First-principles data

SnGa<sub>2</sub>MgN<sub>4</sub> in Pmn2<sub>1</sub> by r2SCAN+rVV10 → mass per unit volume 5.62 g/cm^3, energy above the convex hull of competing phases 21 meV/atom, cohesive energy E<sub>c</sub> 4.43 eV atom⁻¹
Sc<sub>5</sub>O<sub>2</sub> in C2/m by DFT-PBEsol → mass per unit volume 3.70 g/cm^3, energy above the convex hull of competing phases 42 meV/atom, total DOS at the Fermi energy 0.69 per eV per atom
Ag<sub>13</sub>Cu<sub>27</sub> in P1 by DFT-r2SCAN → mass per unit volume 9.64 g/cm^3, energy above the convex hull of competing phases 106 meV/atom, cohesive energy E<sub>c</sub> 3.45 eV atom⁻¹, total DOS at the Fermi energy 0.27 per eV per atom
AuAs2 in C2/c by DFT-r2SCAN → mass per unit volume 8.78 g/cm^3, energy above the convex hull of competing phases 5 meV/atom, cohesive energy E<sub>c</sub> 3.07 eV atom⁻¹, total DOS at the Fermi energy 0.38 per eV per atom
CsCl-type FeTi by DFT-r2SCAN → mass per unit volume 6.79 g/cm^3, energy above the convex hull of competing phases -49 meV/atom, cohesive energy E<sub>c</sub> 4.90 eV atom⁻¹, total DOS at the Fermi energy 0.19 per eV per atom [lab value: density = 6.5 g/cm³ (298 K, as-cast)]
BeSnAsP in Cc by DFT-r2SCAN → mass per unit volume 4.61 g/cm^3, energy above the convex hull of competing phases 5 meV/atom, cohesive energy E<sub>c</sub> 3.60 eV atom⁻¹
Zr<sub>4</sub>YN<sub>4</sub> in C2/m by DFT-r2SCAN → mass per unit volume 6.72 g/cm^3, energy above the convex hull of competing phases 38 meV/atom, cohesive energy E<sub>c</sub> 6.85 eV atom⁻¹, total DOS at the Fermi energy 0.44 per eV per atom
Al<sub>2</sub>YErO<sub>6</sub> in Pmc2<sub>1</sub> by DFT-r2SCAN → mass per unit volume 6.69 g/cm^3, energy above the convex hull of competing phases 1 meV/atom
La in Im-3m by r2SCAN+rVV10 → mass per unit volume 6.16 g/cm^3, energy above the convex hull of competing phases 107 meV/atom, cohesive energy E<sub>c</sub> 4.11 eV atom⁻¹, total DOS at the Fermi energy 1.43 per eV per atom [lab value: density = 5.97 g/cm³ (γ, higher allotrope, not at 20 C); La (P63/mmc): cohesive energy = 103 kcal/mol]
GaGdO<sub>3</sub> in Pnma by DFT-r2SCAN → mass per unit volume 8.14 g/cm^3, energy above the convex hull of competing phases 24 meV/atom, cohesive energy E<sub>c</sub> 6.02 eV atom⁻¹
La4Ga3Ge in Pmm2 by DFT-r2SCAN → mass per unit volume 6.24 g/cm^3, energy above the convex hull of competing phases 15 meV/atom, cohesive energy E<sub>c</sub> 4.29 eV atom⁻¹, total DOS at the Fermi energy 0.62 per eV per atom
Cd<sub>4</sub>SeS<sub>3</sub> in Pmn2<sub>1</sub> by DFT-r2SCAN → mass per unit volume 4.95 g/cm^3, energy above the convex hull of competing phases 2 meV/atom, cohesive energy E<sub>c</sub> 2.76 eV atom⁻¹
Hg<sub>6</sub>BaNa in P-6m2 by DFT-r2SCAN → mass per unit volume 10.07 g/cm^3, cohesive energy E<sub>c</sub> 1.08 eV atom⁻¹, total DOS at the Fermi energy 0.42 per eV per atom
face-centered cubic Al by DFT-r2SCAN → mass per unit volume 2.82 g/cm^3, energy above the convex hull of competing phases 1 meV/atom, cohesive energy E<sub>c</sub> 3.59 eV atom⁻¹, total DOS at the Fermi energy 0.37 per eV per atom [lab value: density = 2.7 g/cm³ (cast), cohesive energy = 3.42 eV per atom (sublimation energy)]
Ga<sub>2</sub>Mg<sub>3</sub>Y in Immm by DFT-r2SCAN → mass per unit volume 3.84 g/cm^3, energy above the convex hull of competing phases 41 meV/atom, cohesive energy E<sub>c</sub> 2.83 eV atom⁻¹, total DOS at the Fermi energy 0.38 per eV per atom
Be2Sn2AsP3 in C2 by DFT-r2SCAN → mass per unit volume 4.29 g/cm^3, energy above the convex hull of competing phases 6 meV/atom, cohesive energy E<sub>c</sub> 3.67 eV atom⁻¹
CrB-type GaSc by DFT-r2SCAN → mass per unit volume 4.78 g/cm^3, energy above the convex hull of competing phases -35 meV/atom, cohesive energy E<sub>c</sub> 4.12 eV atom⁻¹, total DOS at the Fermi energy 0.65 per eV per atom
RuNi<sub>3</sub>Si<sub>2</sub> in Pmc2<sub>1</sub> by DFT-r2SCAN → mass per unit volume 8.07 g/cm^3, energy above the convex hull of competing phases -10 meV/atom, cohesive energy E<sub>c</sub> 5.47 eV atom⁻¹, total DOS at the Fermi energy 0.35 per eV per atom
Mn<sub>3</sub>N in P6<sub>3</sub>22 by DFT-r2SCAN → mass per unit volume 6.25 g/cm^3, energy above the convex hull of competing phases 45 meV/atom, cohesive energy E<sub>c</sub> 3.95 eV atom⁻¹, total DOS at the Fermi energy 0.46 per eV per atom
LiGeSe<sub>2</sub> in P-1 by DFT-r2SCAN → mass per unit volume 4.14 g/cm^3, energy above the convex hull of competing phases -3 meV/atom, cohesive energy E<sub>c</sub> 3.37 eV atom⁻¹ [lab value: LiGeSe2 (triclinic): density = 4.255 g/cm³ (calculated from lattice parameters, X-ray)]
Zn<sub>8</sub>Pd<sub>4</sub>Na in I4/mmm by DFT-r2SCAN → mass per unit volume 7.89 g/cm^3, energy above the convex hull of competing phases 46 meV/atom, cohesive energy E<sub>c</sub> 2.62 eV atom⁻¹, total DOS at the Fermi energy 0.31 per eV per atom
AlInN<sub>2</sub> in Pna2<sub>1</sub> by DFT-r2SCAN → mass per unit volume 5.54 g/cm^3, energy above the convex hull of competing phases 14 meV/atom, cohesive energy E<sub>c</sub> 4.74 eV atom⁻¹
Al<sub>5</sub>Co<sub>4</sub>Si in C2/m by DFT-r2SCAN → mass per unit volume 5.11 g/cm^3, energy above the convex hull of competing phases 99 meV/atom, cohesive energy E<sub>c</sub> 4.53 eV atom⁻¹, total DOS at the Fermi energy 0.54 per eV per atom
ThYN<sub>2</sub> in P4/mmm by DFT-r2SCAN → mass per unit volume 8.99 g/cm^3, energy above the convex hull of competing phases 28 meV/atom, cohesive energy E<sub>c</sub> 6.73 eV atom⁻¹, total DOS at the Fermi energy 0.26 per eV per atom
NbSn2 in Fddd by DFT-r2SCAN → mass per unit volume 8.12 g/cm^3, energy above the convex hull of competing phases -2 meV/atom, cohesive energy E<sub>c</sub> 4.43 eV atom⁻¹, total DOS at the Fermi energy 0.54 per eV per atom [lab value: density = 8.08 g/cm³]
HfIr<sub>2</sub>Si in Pnma by DFT-r2SCAN → mass per unit volume 15.97 g/cm^3, energy above the convex hull of competing phases 38 meV/atom, cohesive energy E<sub>c</sub> 7.30 eV atom⁻¹, total DOS at the Fermi energy 0.54 per eV per atom
Al<sub>2</sub>InN<sub>3</sub> in Cmc2<sub>1</sub> by DFT-r2SCAN → mass per unit volume 4.92 g/cm^3, energy above the convex hull of competing phases 8 meV/atom, cohesive energy E<sub>c</sub> 5.10 eV atom⁻¹
Cr3Si-type Nb<sub>3</sub>Sb by DFT-r2SCAN → mass per unit volume 9.03 g/cm^3, energy above the convex hull of competing phases -140 meV/atom, cohesive energy E<sub>c</sub> 5.82 eV atom⁻¹, total DOS at the Fermi energy 0.33 per eV per atom [lab value: density = 9.126 g/cm³ (β-W)]
A15 AlMo<sub>3</sub> in Pm-3n by DFT-r2SCAN → mass per unit volume 8.64 g/cm^3, energy above the convex hull of competing phases -128 meV/atom, cohesive energy E<sub>c</sub> 5.38 eV atom⁻¹, total DOS at the Fermi energy 0.43 per eV per atom [lab value: density = 8.619 g/cm³ (X-ray)]
V<sub>3</sub>C<sub>2</sub> in Cmcm by DFT-r2SCAN → mass per unit volume 6.06 g/cm^3, energy above the convex hull of competing phases 27 meV/atom, cohesive energy E<sub>c</sub> 6.44 eV atom⁻¹, total DOS at the Fermi energy 0.45 per eV per atom
La2Ga6Al in Amm2 by DFT-r2SCAN → mass per unit volume 5.80 g/cm^3, energy above the convex hull of competing phases 238 meV/atom, cohesive energy E<sub>c</sub> 3.54 eV atom⁻¹, total DOS at the Fermi energy 0.66 per eV per atom
SbSiTe3 in R-3 by DFT-r2SCAN → mass per unit volume 5.18 g/cm^3, energy above the convex hull of competing phases -19 meV/atom, cohesive energy E<sub>c</sub> 2.95 eV atom⁻¹